Computed values

formula	symmetry	case	theory	remark	result
MgCN2	R-3m	Cr substituting for Mg, 1 in 16	SCAN	-	total spin moment per cell 2 Bohr magnetons; highest spin moment of any atom 1.914 Bohr magnetons
Ga2Al4P3As3	P3m1	Ge substituting for Ga (site 1 of 2), 1 in 8	DFT-PBEsol	doubtful: the moment doesn't fit the electron count, so bands are partly filled on this k-mesh	total spin moment per cell 0.725 Bohr magnetons; highest spin moment of any atom 0.085 Bohr magnetons
moganite (silica)	-	Zn-on-Si substitution (site 2 of 2), site fraction 1/18	HLE17	-	total spin moment per cell 2.001 Bohr magnetons; highest spin moment of any atom 0.460 Bohr magnetons
CoZnSnO4	Imma	neutral Co vacancy, 28-atom cell	r2SCAN+rVV10	-	total spin moment per cell 11 Bohr magnetons; highest spin moment of any atom 3.054 Bohr magnetons
ErY5O9	P31m, trigonal	dopant pair: middle	DFT-HSE06	-	total spin moment per cell 6 Bohr magnetons; highest spin moment of any atom 2.966 Bohr magnetons
zinc-blende mercury selenide	F-43m, cubic	Ir-on-Hg substitution, site fraction 1/16	DFT (LDA)	doubtful: the moment doesn't fit the electron count, so bands are partly filled on this k-mesh	total spin moment per cell 1.59 Bohr magnetons; highest spin moment of any atom 0.628 Bohr magnetons
Ba3Gd4O9	R3	neutral Gd vacancy (site 3 of 4), 32-atom cell	EV93	-	total spin moment per cell 46 Bohr magnetons; highest spin moment of any atom 6.751 Bohr magnetons
VPO4F	C2/c	Ti substituting for V, 1 in 4	DFT-PBEsol	-	total spin moment per cell 3 Bohr magnetons; highest spin moment of any atom 0.836 Bohr magnetons
NiPd7	Fm-3m, cubic	Pt-on-Ni substitution, site fraction 1/4	DFT-r2SCAN	doubtful	total spin moment per cell 13.9 Bohr magnetons
Rh2Ir3	I4/mmm, tetragonal	Co-on-Rh substitution, site fraction 1/10	DFT-PBEsol	doubtful	total spin moment per cell 1.74 Bohr magnetons
AlScYN3	P3m1, trigonal	neutral N monovacancy (site 2 of 6), 48 atoms/cell	DFT-HSE06	doubtful	total spin moment per cell 0.500 Bohr magnetons; highest spin moment of any atom 0.020 Bohr magnetons
Cd2SSe	R3m, rhombohedral	neutral Cd monovacancy (site 2 of 8), 48 atoms/cell	DFT-r2SCAN	doubtful	total spin moment per cell 0.230 Bohr magnetons; highest spin moment of any atom 0.078 Bohr magnetons
Ba3SrTa2O9	P-3m1	C substituting for O (6-fold site), 11.1% C	DFT-PBEsol	-	total spin moment per cell 2 Bohr magnetons
NaTaO3	Cmcm	neutral Ta-on-Na antisite (4-fold site), 40-atom cell	DFT-PBEsol	doubtful: the moment doesn't fit the electron count, so bands are partly filled on this k-mesh	total spin moment per cell 1.483 Bohr magnetons; highest spin moment of any atom 0.925 Bohr magnetons
Li2AgBiCl6	R3	neutral Cl vacancy (site 1 of 2), 30-atom cell	DFT-PBEsol	-	total spin moment per cell 1 Bohr magnetons; highest spin moment of any atom 0.333 Bohr magnetons
elpasolite-type FeLiK2F6	-	neutral Li-on-Fe antisite defect, 40 atoms/cell	TASK	-	total spin moment per cell 13 Bohr magnetons; highest spin moment of any atom 3.999 Bohr magnetons
hafnium germanate (HfGeO4)	C2/c, monoclinic	Bi-on-Hf substitution, site fraction 1/4	mBJ	-	total spin moment per cell 1 Bohr magnetons; highest spin moment of any atom 0.180 Bohr magnetons
In2S3	R-3c	Pd substituting for In, 1 in 12	MGGAC	-	total spin moment per cell 0.987 Bohr magnetons; highest spin moment of any atom 0.582 Bohr magnetons
Cd2SnO4	Pbam	Si substituting for Cd, 1 in 8	HSE12	doubtful	total spin moment per cell 0.500 Bohr magnetons; highest spin moment of any atom 0.228 Bohr magnetons
WCa2SrN4	Pmn2_1, orthorhombic	K-on-Sr substitution, site fraction 1/4	r2SCAN+D3(BJ)	-	total spin moment per cell 1 Bohr magnetons; highest spin moment of any atom 0.171 Bohr magnetons
GaAl5N6	Amm2	neutral N vacancy (site 5 of 6), 48-atom cell	DFT (LDA)	-	total spin moment per cell 1 Bohr magnetons; highest spin moment of any atom 0.310 Bohr magnetons
Hg3Cd3S4Se2	P3m1, trigonal	P-on-Se substitution (next to 4 Cd), site fraction 1/6	DFT-PBEsol	doubtful	total spin moment per cell 0.308 Bohr magnetons; highest spin moment of any atom 0.042 Bohr magnetons
RuBa3NaO6	R-3c, rhombohedral	Co-on-Ru substitution, site fraction 1/4	DFT (LDA)	not the ground state; doubtful: the moment doesn't fit the electron count, so bands are partly filled on this k-mesh	total spin moment per cell 9.982 Bohr magnetons; highest spin moment of any atom 1.703 Bohr magnetons
cubic Laves phase Al2Pu	-	neutral Al-on-Pu antisite defect, 24 atoms/cell	DFT-PBEsol	doubtful: the moment doesn't fit the electron count, so bands are partly filled on this k-mesh	total spin moment per cell 5.902 Bohr magnetons; highest spin moment of any atom 4.902 Bohr magnetons